First-principles data

monoclinic CaMg3Pt2 in No. 12 | r2SCAN | Ca 3d projected DOS at the Fermi level (states/eV per Ca atom) 0.34 | Pt 5d projected DOS at the Fermi level (states/eV per Pt atom) 0.13
rhombohedral Ce3Rb4S8 in No. 166 | r2SCAN+rVV10 shifted to the HSE06 gap | ordinary-ray index of refraction at a wavelength of 589 nm 2.78 | refractive index at 589 nm for light polarized along c 2.26
monoclinic La2RuSn2 in No. 12 | r2SCAN | resistivity × MFP, worst axis 57.4 ×10⁻¹⁶ Ω m² | transport spin polarisation 14 %
rhombohedral F6Li2SnZn in No. 146 | r2SCAN shifted to the HSE06 gap | direct-transition absorption onset at α = 1 × 10⁴ cm⁻¹ 5.01 eV | theoretical blueshift of the absorption onset from the bandgap 0.45 eV | direct-transition absorption onset at α = 10 × 10⁴ cm⁻¹ 5.18 eV | direct absorption coefficient at 589 nm 0.00 per μm | theoretical maximum power conversion efficiency of a 0.5 μm thick solar cell from direct absorption 0.0 %
monoclinic Co2F8MgSr in No. 10 | r2SCAN+U | shear modulus G 30.9 GPa | modulus of elasticity in tension 80.2 GPa | Poisson ratio 0.30 | crystallographic density Dx 4.05 g/cc | K 61.9 GPa | universal anisotropic index 3.1
monoclinic Bi2K3NpTe6 in No. 12 | r2SCAN+rVV10 | ΔEf -0.96 eV per atom
monoclinic Ba2SnZn in No. 11, tin-119 Mössbauer spectra | r2SCAN | isomeric shift of Sn referred to CaSnO3 or SnO2 1.95 mm/s | Sn quadrupole splitting 0.53 mm/s | EFG Vzz (Sn) -5.84 ×10²¹ V/m² | quadrupole asymmetry parameter for tin 0.76
monoclinic B2F10HNd in No. 11 | r2SCAN shifted to the HSE06 gap | long-wavelength index of refraction 1.40 | ε_inf 1.95 | n(589 nm) 1.40 | static electronic birefringence 0.008 | birefringence value (Δn) at λ = 589 nm 0.009 | Vd 120
tetragonal Al4HfNi15 in No. 123 | r2SCAN | B0 201 GPa
orthorhombic LaMg5Pd2 in No. 71 | r2SCAN | density of electronic states at εF 0.57 per eV per atom
triclinic Ir3La5MgO16 in No. 2 | r2SCAN shifted to the HSE06 gap | theoretical blueshift of the absorption onset from the bandgap 0.01 eV | direct-transition absorption onset at α = 10 × 10⁴ cm⁻¹ 1.29 eV | direct absorption coefficient at 589 nm 14 per μm | theoretical maximum power conversion efficiency of a 0.5 μm thick solar cell from direct absorption 32.0 %
monoclinic Ba2KO6Pu in No. 14 | HSE06 | theoretical Eg 3.49 eV
monoclinic As2La4SnTe in No. 10 | r2SCAN+rVV10 | CIELAB lightness 65 | color coordinate a* -1 | b* coordinate in CIELAB colour space 0.00 | CIELAB chroma 1
monoclinic Br2H3K5 in No. 12 | r2SCAN+rVV10 | electron effective mass mn* (density of states) 0.72 m_0 | 300 K effective density of conduction-band states NC 1.5e+19 cm^-3 | energy offset of the second conduction band from the first 0.93 eV | hole effective mass 7.1 m_0 | density of states effective mass of holes 10 m_0 | Nv at room temperature 8.5e+20 cm^-3
tetragonal Co2Ga4Ru in No. 139 | r2SCAN | density of electronic states at εF 0.25 per eV per atom
tetragonal cadmium germanium nitride in No. 122 | r2SCAN | elastic constant C11 249 GPa | elastic constant C12 122 GPa | elastic constant C13 138 GPa | elastic constant C33 187 GPa | elastic constant C44 110 GPa | elastic constant C66 95.3 GPa
MnPd8Sn2 in Immm | r2SCAN | mean atomic volume 16.4 Å³/atom
orthorhombic BiInS4Zn in No. 74 | r2SCAN | per-atom electron population of the occupied Bi(6s) states 2.0 | occupied Bi 6s band centre relative to the VBM -9.68 eV | per-atom electron population of the occupied Bi(6p) states 2.1 | per-atom electron population of the occupied Zn(3d) states 10 | occupied Zn 3d band centre relative to the VBM -6.76 eV | per-atom electron population of the occupied In(5s) states 0.9
trigonal Bi4SnTe7 in No. 164 | r2SCAN+rVV10 shifted to the HSE06 gap | long-wavelength index of refraction 5.27 | ε_inf 27.7 | n(589 nm) 6.56 | static electronic birefringence 0.247 | birefringence value (Δn) at λ = 589 nm 0.619 | direct-transition absorption onset at α = 1 × 10⁴ cm⁻¹ 1.01 eV
tetragonal Ge2IrNiSr in No. 119 | r2SCAN | per-atom electron population of the occupied Ge(4p) states 3.1 | barycentre of the filled part of the Ge 4p band referenced to the Fermi energy -3.62 eV
orthorhombic ordered Cs0.75Li0.25Sn in No. 63 | r2SCAN | NN Sn–Sn separation 2.90 Å | shortest Li–Sn bond length 2.92 Å | shortest Cs–Sn bond length 3.85 Å
monoclinic MnTe4V in No. 10 | r2SCAN+rVV10 | average Bader charge of Mn 0.83 e | average Bader charge of V 1.14 e | average Bader charge of Te -0.49 e
VPt6Sb in P4/mmm | r2SCAN | mean atomic volume 15.8 Å³/atom
monoclinic BiRb3Se6Y2 in No. 12 | r2SCAN+rVV10 | ΔEf -1.67 eV per atom